BaAu$_3$Si [#160] / BEEF-vdW / DOS near E$_F$ (about ±0.2 eV) 0.336 states/eV per atom
Y$_3$AsTe$_2$ [#164] / HSE06 hybrid DFT / DOS near E$_F$ (about ±0.2 eV) 0.400 states/eV per atom / Hill-averaged shear modulus G$_H$ 40.17 GPa / aggregate Young's modulus Y (VRH) 101.0 GPa / elastic constant C$_{11}$ 122.0 GPa / elastic constant C$_{12}$ 34.64 GPa / elastic constant C$_{13}$ 53.01 GPa
HfCu$_3$S$_4$ [#215] / SOGGA (remark: doubtful: the average over energy may be far from the value at the Fermi level itself, and can even change the other way) / DOS near E$_F$ (about ±0.2 eV) 0.928 states/eV per atom
Au$_2$AgCuIn$_2$ [#115] / HSE06 hybrid DFT / DOS near E$_F$ (about ±0.2 eV) 0.348 states/eV per atom